{"compound": "single Zr atom on free-standing ML h-BN with an N-rich 5-7 tilt grain boundary (N-N bonds, misorientation 21.8°)", "method": "HSE06+rVV10 on r²SCAN+rVV10 geometries", "remark": "not checked against measurements; the highest hop lies on one face, not in the crossing; assumes that the spin changes freely", "penetration barrier through the sheet from the most stable site [eV]": 3.52}
{"compound": "amorphous HfO2 with 6.7 OH per nm²", "system": "surface Hf atom (bonded to 6 O, and to C of the adsorbate; 3.8 Å below the adsorbate-free surface's top heavy atom) beside intact adsorbed CF2, coverage 0.84 per nm²", "method": "HSE06 ΔSCF on r²SCAN+rVV10 geometries", "remark": "its lab check passed, but had no case like this; one small patch, and a learned potential made the glass; partly dissociated, with a bond stretched by over 18%; its calibration, in a metal, may not carry over; at best metastable, as a reacted form is lower; a bond of the surface opens; less sure for a transition metal in a compound", "Hf 4f7/2 BE (vs. E_vac of the adsorbate-free surface, one-point calibration to experiment) [eV]": 20.49}
{"compound": "Zn-site-doped ZnSe (F-43m) with 3.4×10²⁰ Li atoms per cm³ (1.56% of that sublattice)", "system": "periodic dopants in the neutral charge state, lattice vectors of the r2SCAN-relaxed undoped host, spin-orbit effects omitted", "method": "TASK on r²SCAN geometries", "remark": "the same calculation in HSE06 missed its lab check", "rigid-band blue shift of the absorption edge of the undoped host at the same hole density [eV]": 0.172, "optical effective mass of the undoped host at the same hole concentration in the rigid-band approximation [m_0]": 0.680, "unscreened Drude plasma frequency of the pure host with equivalent rigid-band hole doping [eV]": 0.834}
{"compound": "α-cristobalite SiO2(101) with 4.9 single silanols per nm²", "system": "reaction O-SiH2(NHtBu)* + NH3 → O-SiH(NH2)(NHtBu)* + H2 (co-reactant's ligand exchange; following O-H* + SiH2(NHtBu)2 → O-SiH2(NHtBu)* + tBuNH2; the grafted Si is bonded to one O of the surface), 1.63 nm² cell", "method": "transition-state theory on HSE06-D3(BJ)//r²SCAN+rVV10 with a ωB97M-V cluster correction", "remark": "r2SCAN+rVV10 missed its lab check on barriers; a higher saddle may lie on the way", "base-10 logarithm of the forward reaction rate constant (s⁻¹) from the adsorbed complex at 300 °C": -4.0, "base-10 logarithm of the forward reaction rate constant (s⁻¹) from the adsorbed complex at 400 °C": -1.8}
{"compound": "diffusion of Ag along the Rh(111)–α-Al2O3(0001) coincidence boundary, Al2O3 being Al-terminated", "system": "surface cell ratio 3:1, misorientation 30°, ε1 = -2.2% and ε2 = -2.2% in Al2O3", "method": "r²SCAN", "remark": "this method missed its lab check; an idealized interface; the cell's two interfaces act on each other across the thin layer", "energy change on segregation from the lowest-energy site in bulk Rh (negative if energetically favourable) [eV]": -0.35}
{"compound": "CaTiO3 in the perovskite structure with 2 Ba and 2 Zr substituting for Ca and Ti, respectively, per 8 f.u.", "system": "one quasi-random realization, no residual stress", "method": "DFT-LDA", "remark": "not checked against measurements; the perovskite cell's tilts and polarity may come from its cation order", "excess energy over a mechanical mixture of 0.75 perovskite CaTiO3 and 0.25 perovskite BaZrO3 [meV per formula unit]": 202.7}
{"compound": "Ru (elemental ruthenium)", "space_group": "P6_3/mmc", "system": "pair of substitutional tantalum (replacing ruthenium) and interstitial carbon atoms, 2.12 Å pair in a 96-site cell, 4 host atoms common to both first shells, C–Ru coordination number 5", "method": "r²SCAN", "shortest C-Ru interatomic distance [Å]": 1.94}
{"compound": "an N vacancy near the interface of SiO2 on Si3N4 (model 2)", "system": "2.2 Å into the amorphous Si3N4 from interface 2, at a site bonded to 3 Si", "method": "r²SCAN", "remark": "one site in one model; a metastable level in HSE06; not converged with the cell's size; the same calculation in HSE06 missed its lab check", "trap energy ET − EV for the +3/+2 transition, with respect to the a-Si3N4 valence band [eV]": 1.77}
{"compound": "amorphous In-Ga-Zn oxide (In:Ga:Zn = 1:4:1)", "system": "Ga atom (bonded to 5 O at 1.88 to 2.03 Å), defect-free, quenched sample 8", "method": "HSE06 on r²SCAN geometries", "remark": "such values missed their lab check; a learned potential made the glass; the sign means little, as η is near 1", "⁷¹Ga C_Q [MHz]": -20.4}
{"compound": "Ta (elemental tantalum)", "space_group": "Im-3m", "system": "antimony replacing tantalum at the pure edge (1/2)⟨111⟩ dislocation, b = 1/2⟨111⟩, ξ ∥ ⟨112⟩, (110) glide plane, defect repeated periodically every 8.0 Å along the line", "method": "r²SCAN on PBEsol geometries", "remark": "this method missed its lab check", "binding energy to the dislocation (positive = attractive) [eV]": 0.14}
{"compound": "hydroxylated bixbyite In2O3(111) with 3.4 bridging OH/nm²", "system": "reaction O-GaCl2* + H2O → O-GaCl(OH)* + HCl (co-reactant's ligand exchange; following O-H* + GaCl3 → O-GaCl2* + HCl; the grafted Ga is bonded to one O and one OH of the surface), 1.78 nm² simulation cell", "method": "HSE06-D3(BJ)//r²SCAN+rVV10", "remark": "not checked against measurements", "E_ads before reaction (negative = bound) [eV]": -1.02, "E(separated products) − E(separated reactants) [eV]": 0.73, "E_rxn with the gaseous product still adsorbed, relative to the separated reactants [eV]": 0.24, "energy cost of desorbing the gaseous product from the surface [eV]": 0.48}
{"compound": "out-diffusion of hydrogen at the stepped (211) surface of rhodium", "system": "θ_H = 1.4 atoms/nm², lowest minimum 2.15–4.3 Å deep → lowest subsurface minimum ≤ 2.15 Å deep, tunneling excluded", "method": "r²SCAN+rVV10 + harmonic transition-state theory on rescaled rev-vdW-DF2 geometries and vibrations", "remark": "the same calculation in rev-vdW-DF2 missed its lab check; the slab may have a lower magnetic state", "common logarithm of the first-order rate constant (s⁻¹) at 200 °C": 7.3, "common logarithm of the first-order rate constant (s⁻¹) at 300 °C": 8.3, "common logarithm of the first-order rate constant (s⁻¹) at 400 °C": 8.9}
{"compound": "bare InP(110)", "system": "surface In atom (bonded to 3 P, and to O of the adsorbate; 0.4 Å below the adsorbate-free surface's top heavy atom) beside intact adsorbed hexafluoroacetylacetone (enol), coverage 0.68 per nm²", "method": "HSE06 ΔSCF on r²SCAN+rVV10 geometries", "remark": "its lab check passed, but had no case like this", "EB(In 3d5/2) − EB(substrate In 3d5/2) [eV]": -0.21}
{"compound": "the aqueous cleavage of the Si-P bond of SiF3-PH2 (a cluster model of phosphorus-doped silicon) by HF2⁻", "system": "3 further explicit waters, etchant at 1 mol/L, associative path", "method": "DLPNO-CCSD(T)/CBS//B3LYP-D4 plus ωB97M-V/SMD solvation", "remark": "this method missed its lab check", "G_rel of the product complex (25 °C, reference: infinitely separated reactants) [kJ mol⁻¹]": -125.4}
{"compound": "amorphous Ga-Zn oxide (Ga:Zn = 1:2)", "system": "Ga atom (with a share of the trapped electrons; neighbours O at 1.90, 1.94 and 1.97 Å; nearest metal Zn at 2.40 Å; 1.92 Å from the defect) at an O vacancy holding one H (charge -1; as H on metal; the missing O was bonded to 2 Ga and 1 Zn; nearest metals Zn at 1.8 Å, Ga at 1.9 Å, Ga at 2.1 Å, Zn at 2.7 Å and Ga at 3.4 Å)", "method": "r²SCAN", "remark": "such values missed their lab check; a learned potential made the glass; metals trap two of the electrons, and in HSE06 such forms are almost never as stable as charge +1", "⁷¹Ga C_Q [MHz]": -27.4, "quadrupole asymmetry parameter η": 0.26}
{"compound": "wurtzite AlN", "space_group": "P63mc", "system": "Tc on Al's site, net spin 1 μB at charge +1 and 0 μB at charge 0", "method": "HISS", "remark": "from an extrapolated curve; such barriers missed their lab check, and real ones can be far lower", "ΔEb for hole capture, q = 0 (classical, from potential energy curves along the configuration coordinate) [eV]": 2.15}